Computed values

With DFT-r2SCAN, we obtain for the (010) facet of orthorhombic MgZnO2 (No. 26) (16.8 Å film) (remark: doubtful: it includes the strain energy of another functional's geometry) a surface energy γ of 1.42 J/m^2. With MEAM (force field), we obtain for the (001) surface of Fe (Fm-3m) (8.5 Å film) a surface energy γ of 2.35 J/m^2. As measured, Fe (phase not stated) has a mean surface energy of 2.1 J/m² (generally measured just below melting point). With DFT-PBE, we obtain for the (110) facet of monoclinic OsRuAs4 (No. 10) (8.0 Å film) a surface energy γ of 1.26 J/m^2. With DFT-PBE, we obtain for the (11-20) facet of rhombohedral TlBiSe2 (No. 166) (10.8 Å film) a surface energy γ of 0.38 J/m^2. With DFT-PBEsol, we obtain for the (11-20) facet of rhombohedral TlBiSeTe (No. 160) (6.5 Å film) a surface energy γ of 0.48 J/m^2. Calculations on the (100) facet of tetragonal GaAlP2 (No. 115) (5.8 Å film) with DFT-PBE yield a surface energy γ of 0.87 J/m^2. Calculations on the (110) facet of CsCl-type CsI (13.2 Å film) with DFT-PBE yield a surface energy γ of 0.10 J/m^2. Calculations on the (100) facet of monoclinic Hf2Zr2AuCu (No. 12) (16.9 Å film) with PET-MAD-S 1.6 (machine-learned potential) yield a surface energy γ of 2.48 J/m^2. Calculations on the (111) facet of body-centered cubic Au (9.4 Å film) with PET-MAD-S 1.6 (machine-learned potential) yield a surface energy γ of 0.99 J/m^2. In the lab, Au (Fm-3m) shows a mean surface energy of 1.4 J/m² (solid-vapor). With DFT-PBEsol, we obtain for the (001) facet of orthorhombic Mg2ZnO3 (No. 71) (13.6 Å film) (remark: doubtful: it includes the strain energy of another functional's geometry) a surface energy γ of 2.16 J/m^2. With r2SCAN+rVV10, we obtain for the (010) facet of orthorhombic PbSn3O8 (No. 65) (10.4 Å film) a surface energy γ of 1.38 J/m^2. With r2SCAN+rVV10, we obtain for the (11-20) surface of wurtzite MgO (P63mc) (9.9 Å film) (remark: doubtful: it includes the strain energy of another functional's geometry) a surface energy γ of 1.70 J/m^2. Experiment gives MgO (Fm-3m) a mean surface energy of 1 J/m² (298 K).